First-principles data

Within r²SCAN, the magnesium 2p core state in cubic magnesium nitride (reference: magnesium, in space group 194) is found to have a binding energy with respect to the top of the valence band of 47.85 eV, a core-electron binding energy shift (ΔCEBE) of -1.65 eV, a core-level shift in the initial-state approximation of -3.15 eV and a final-state contribution to the CLS of 1.50 eV.